Formula & Case & Theory & Remark & Surface segregation energy from a substitutional site in bulk Ru, solute left at its as-cleaved site (negative if bound) [eV] \\
\hline
V in hcp Ru at the symmetric tilt grain boundary with boundary plane (10-12) and rotation axis [1-210] & one solute atom per 0.69 nm² & r²SCAN & not checked against measurements & -0.09 \\